DFT results

HSE12 run on Pt₄NiPd₃Si₄ (I-42m) finished: atomic volume = 13.9 Å³ per atom
HSE06+D3(BJ) run on Nb₂TiSnS₈ (P-1) finished: atomic volume = 19.3 Å³ per atom
r2SCAN meta-GGA run on YLuH₄S₄Cl₂ (Pm) finished: atomic volume = 18.6 Å³ per atom
PET-OMat-S (machine-learned potential) run on MgCuSe₂ (Cm) finished: atomic volume = 23.8 Å³ per atom
PET-OMAD-S (machine-learned potential) run on ordered Cd₀.₂₅Zn₀.₇₅S (R3m), under an applied pressure of 3 GPa finished: atomic volume = 19.7 Å³ per atom
HSE06 hybrid DFT run on SrO₃ (Aea2) finished: atomic volume = 14.5 Å³ per atom
r2SCAN+D3(BJ)-ATM run on HgBe2S2Se (R3m) finished: atomic volume = 18.4 Å³ per atom
PBEsol+U run on Mg₂Zn₂S₃Te (P3m1) finished: atomic volume = 22.6 Å³ per atom
r2SCAN+rVV10 run on AlB₃N₄ (Pm), -0.5% strain applied along the [001] axis finished: atomic volume = 7.5 Å³ per atom
PET-MAD-S 1.6 (machine-learned potential) run on Al₂PBi (I-42d) finished: atomic volume = 25.7 Å³ per atom
r2SCAN meta-GGA run on Y2S2Se (Immm) finished: atomic volume = 27.6 Å³ per atom
r2SCAN0+SOC run on Cd₄MgZnSe₅Te (Cm), -3% (001) biaxial strain finished: atomic volume = 27.3 Å³ per atom
DFT (PBEsol) run on Ga2BP3 (I-4m2) finished: atomic volume = 17.0 Å³ per atom
r2SCAN+rVV10 run on ZnYGaSn (Pmmm) finished: atomic volume = 20.5 Å³ per atom
LAK run on CoNiCuSn₂ (P3m1) finished: atomic volume = 16.4 Å³ per atom
HSE06 hybrid DFT run on ScAuTe₂ (R-3m) finished: atomic volume = 32.9 Å³ per atom